DFT results

According to DFT-r2SCAN, orthorhombic LaAuSn2 (space group Immm, orthorhombic) has a ρλ product along the least favorable axis of 38.7 ×10⁻¹⁶ Ω m².

According to DFT-r2SCAN, tetragonal MgRh2IrC (space group P4/mmm, tetragonal) has a ΔHf of -0.2 eV per atom.

At the DFT-r2SCAN level, tetragonal Pd2AuGa (space group P4/mmm, tetragonal) shows a plasma energy ħω_p of 2.76 eV, an rms Fermi velocity ⟨v_F²⟩^(1/2) of 5.76 ×10⁵ m/s, an electrical resistivity times electron MFP of 39.7 ×10⁻¹⁶ Ω m², a smallest intraband plasma frequency of 2.49 eV, a largest principal plasma frequency of 3.24 eV and a product of resistivity and electron mean free path along the most favourable axis of 30.2 ×10⁻¹⁶ Ω m².

At the DFT-r2SCAN level, Sc2MgPd4In (space group P4/mmm) shows an In 5p orbital occupancy per atom of 2.5 and an EF-referenced center of mass of the occupied In 5p partial DOS of -2.99 eV.

According to DFT-r2SCAN, monoclinic Hf2Ga2Al3 (space group C2/m, monoclinic) has a volume-normalized absorption cross section of a small nanosphere in water (400–700 nm) of 10 μm²/μm³ and a volume-normalized absorption cross section of a small nanosphere in water (700–1350 nm) of 4.3 μm²/μm³.

According to r²SCAN+rVV10 shifted to the HSE06 gap, triclinic C7H10N2O2 (space group P-1, triclinic) has a threshold energy for direct absorption of 1 per micrometer of 4.53 eV, a theoretical absorption onset relative to the band gap of 0.05 eV, a threshold energy for direct absorption of 10 per micrometer of 4.57 eV, an optical absorption coefficient for vertical transitions at a wavelength of 589 nm of 0.00 per μm and a theoretical maximum power conversion efficiency of a 0.5 μm thick solar cell from direct absorption of 0.0 %.

According to DFT-r2SCAN, AlB2-type VB2 (space group P6/mmm) has a Bader partial charge averaged over V sites of 1.31 e and a Bader partial charge averaged over B sites of -0.65 e.

According to r²SCAN+U+rVV10, monoclinic cesium hexachlorotungstate(V) (space group C2/c, monoclinic) has a net magnetic moment μ of 0.0 μ_B/atom.

According to r²SCAN+rVV10, monoclinic Sc4PI5 (space group C2/m, monoclinic) has an electronic density of states at the Fermi level N(EF) of 0.33 per eV per atom.

At the r²SCAN+U level, orthorhombic SrNiPdO4 (space group Imma, orthorhombic) (remark: elastically unstable) shows a stiffness matrix element C11 of 150 GPa, a stiffness matrix element C12 of 55.7 GPa, a stiffness matrix element C13 of 141 GPa, a stiffness matrix element C22 of 197 GPa, a stiffness matrix element C23 of 123 GPa and a stiffness matrix element C33 of 197 GPa.

According to DFT-r2SCAN, tetragonal SrZrRh (space group P4/nmm, tetragonal) has a stiffness matrix element C11 of 105 GPa, a stiffness matrix element C12 of 53.9 GPa, a stiffness matrix element C13 of 37.0 GPa, a stiffness matrix element C33 of 37.6 GPa, a stiffness matrix element C44 of 13.0 GPa and a stiffness matrix element C66 of 33.3 GPa.

According to DFT-HSE06, rhombohedral Na4CrIr3S8 (space group R-3m, rhombohedral) has a theoretical band gap of 2.1 eV.

According to DFT-r2SCAN, hexagonal MnCu3Au3 (space group P63/m, hexagonal) has a DOS(EF) (with SOC) of 0.32 per eV per atom.

According to r²SCAN+U shifted to the HSE06 gap, orthorhombic Mn2O(PO4) (space group Pnma, orthorhombic) has a theoretical absorption onset relative to the band gap of 0.01 eV, a threshold energy for direct absorption of 10 per micrometer of 2.84 eV, an optical absorption coefficient for vertical transitions at a wavelength of 589 nm of 0.00 per μm and a theoretical maximum power conversion efficiency of a 0.5 μm thick solar cell from direct absorption of 11.1 %.

At the DFT-r2SCAN level, tetragonal Ti2PtGa (space group P4/mmm, tetragonal) shows a Ti 3d orbital occupancy per atom of 2.9, an EF-referenced center of mass of the occupied Ti 3d partial DOS of -1.88 eV, a Pt 5d orbital occupancy per atom of 8.9, an EF-referenced center of mass of the occupied Pt 5d partial DOS of -3.98 eV, a Ga 4s orbital occupancy per atom of 1.2 and an EF-referenced center of mass of the occupied Ga 4s partial DOS of -7.13 eV.

According to r²SCAN+rVV10, Sr2TeI2 (space group P-3m1) has a mh* (ab plane) of 1.1 m_e and a c-axis hole effective mass of 6.1 m_e.

At the DFT-r2SCAN level, orthorhombic LaPdSn2 (space group Cmcm, orthorhombic) shows a theoretical band gap with SOC of 0.00 eV.

At the DFT-r2SCAN level, Gd2Pt4ZnSi3 (space group P-4m2) shows a Zn 3d orbital occupancy per atom of 9.9, an EF-referenced center of mass of the occupied Zn 3d partial DOS of -7.57 eV, a Si 3p orbital occupancy per atom of 3.0 and an EF-referenced center of mass of the occupied Si 3p partial DOS of -4.12 eV.

At the DFT-HSE06 level, monoclinic V2O2(OH)3 (space group Cm, monoclinic) shows a theoretical direct gap Eg^dir of 2.67 eV.

According to DFT-r2SCAN, tetragonal Ni4PtAl5 (space group P4/mmm, tetragonal) has a bulk modulus K of 182 GPa.

According to DFT-r2SCAN, monoclinic Ca2LuSbO6 (space group C2/m, monoclinic) has a m*_DOS (electrons) of 0.43 m_e, an effective density of states at the conduction band edge at room temperature of 7.1e+18 per cm³, an E_CB2 − E_CB1 of 1.49 eV, a valence-band hole effective mass of 2.3 m_e, a mdh* of 2.9 m_e and an effective density of states for holes at room temperature of 1.2e+20 per cm³.

According to r²SCAN+rVV10, triclinic C6H16N6NiS2 (space group P-1, triclinic) has a Bader partial charge averaged over Ni sites of 0.71 e, a Bader partial charge averaged over C sites of 0.55 e, a Bader partial charge averaged over N sites of -0.98 e, a Bader partial charge averaged over H sites of 0.15 e and a Bader partial charge averaged over S sites of -0.26 e.

According to r²SCAN+rVV10, tetragonal La2MnSb4 (space group P-4m2, tetragonal) has a G of 30.0 GPa, a Young's modulus of 77.0 GPa, a Poisson's ratio σ of 0.29, a crystal density of 6.68 g/cm³, a bulk modulus of 56.9 GPa and a universal elastic anisotropy (AU) of 1.2.

At the r²SCAN+rVV10 level, trigonal Bi4SiSe7 (space group P-3m1, trigonal) shows a theoretical V(∂Eg^dir/∂V) of 4.77 eV and a bulk modulus of 32.9 GPa.

At the r²SCAN+U+rVV10 level, Tl2VBr2Cl4 (space group C2/m) shows a minimum V–Cl interatomic distance of 2.29 angstrom, a minimum V–Br interatomic distance of 2.52 angstrom and a minimum Tl–Cl interatomic distance of 3.30 angstrom.

At the DFT-r2SCAN level, monoclinic Sr2ZnSi (space group P21/m, monoclinic) shows a minimum Zn–Si interatomic distance of 2.61 angstrom, a minimum Sr–Si interatomic distance of 3.26 angstrom and a minimum Sr–Zn interatomic distance of 3.26 angstrom.

According to r²SCAN+rVV10, monoclinic K2AgPu2S6 (space group C2/m, monoclinic) has a m*_DOS (electrons) of 3.3 m_e, an effective density of states at the conduction band edge at room temperature of 1.5e+20 per cm³, an energy separation to the next conduction band of the same spin of 0.35 eV, an opposite-spin CB edge relative to the overall CB minimum of 1.79 eV, a valence-band hole effective mass of 1.1 m_e and a mdh* of 3.8 m_e.

At the DFT-r2SCAN level, orthorhombic tungsten diboride (space group Pmmn, orthorhombic) shows a ΔHf of -0.4 eV per atom.

At the r²SCAN+rVV10 level, monoclinic C4H16I4N2O2Sn (space group P21/c, monoclinic) shows a b-axis hole effective mass of 0.16 m_e, a valence-band hole effective mass at an angle of 5° to c of 0.17 m_e and a hole mass 5° off the bc-plane normal of 0.78 m_e.

According to DFT-r2SCAN, orthorhombic ErSnGe (space group Cmcm, orthorhombic) has a DOS(EF) (with SOC) of 0.40 per eV per atom.

At the DFT-r2SCAN level, Sr2Mg2Al15 (space group R-3m) shows a plasma energy ħω_p of 4.94 eV, an rms Fermi velocity ⟨v_F²⟩^(1/2) of 6.80 ×10⁵ m/s, an electrical resistivity times electron MFP of 14.9 ×10⁻¹⁶ Ω m², a smallest intraband plasma frequency of 4.68 eV, a largest principal plasma frequency of 5.42 eV and a product of resistivity and electron mean free path along the most favourable axis of 12.9 ×10⁻¹⁶ Ω m².

According to r²SCAN+U, monoclinic Li4Ni3Sb(PO4)4 (space group Pm, monoclinic) has a Curie point of 14 K, a magnetic transition temperature (MFA) of 25 K, a Weiss constant θ of -22 K, a spin wave (SW) bandwidth WSW of 8.3 meV, a stiffness constant D in the magnon dispersion E = Dq² of 76 meV Å² and an exchange stiffness of 0.10 pJ/m.